The (100) facet of AgCoY4 (space group C2/c) (8.1 Å thick layer) was studied in r2SCAN meta-GGA (remark: doubtful: the cells may differ in a second way, such as a distortion that only some of them made, so their differences needn't come from the stated change), where its work function equals 3.15 eV.
A P-on-Te substitution (P_Te) (3-fold site) in Sn2Te3 (space group R-3m) (substituted fraction x = 1/21) was studied in optB88-vdW (remark: doubtful: it includes the strain energy of another functional's geometry), where its substitution energy equals 0.86 eV.
AgHg2InS4 (space group I-42m) was studied in HSE06 hybrid DFT, where its calculated widest gap near the Fermi level equals 0.893 eV and its calculated gap between filled and empty levels equals 0.893 eV.
Within r2SCAN+rVV10, neutral Cu at an interstitial site (Cu_i) in AgCr3O8 (space group P-1) (36-atom supercell) is found to have a net spin moment of the cell of 10 μB and a largest spin moment on one atom of 2.442 μB.
The (010) facet of In2PdSr2 (space group C2/m) (8.8 Å thick layer) was studied in HSEsol, where its density of states within about 0.2 eV of the Fermi level equals 0.530 states/eV per atom.
A neutral vacancy on the Te sublattice (V_Te) (next to 4 Zn) in MgTe3Zn2 (space group I-4m2) (30-atom supercell) was studied in HSE06 hybrid DFT, where its calculated widest gap near the Fermi level equals 2.390 eV and its calculated gap between filled and empty levels equals 2.390 eV.
Bi5Sb3O14 (space group P-1) was studied in DFT (PBEsol) (remark: doubtful), where its hole mass (harmonic mean over directions) equals 1.843 m_e.
Within r2SCAN meta-GGA, the (11-20) surface of BaNiCu2 (space group R3m) (6.3 Å film) is found to have a density of states within about 0.2 eV of the Fermi level of 0.560 states/eV per atom.
Within DD-RSH-CAM, GaI2 (space group C2) is found to have a calculated widest gap near the Fermi level of 4.380 eV and a calculated gap between filled and empty levels of 4.380 eV.
Within DFT (PBEsol), a N-on-O substitution (N_O) (site 6 of 6) in B5H3O11Sr2 (space group C2) (substituted fraction x = 1/22) is found to have a substitution energy of 5.15 eV.
NiCuTe (space group P4/nmm) was studied in HSE03, where its calculated band gap equals 0.00 eV.
Within PET-OMat-S (machine-learned potential), HfMoSi4Ti4 (space group P4/m) is found to have a formation energy of -0.72 eV per atom.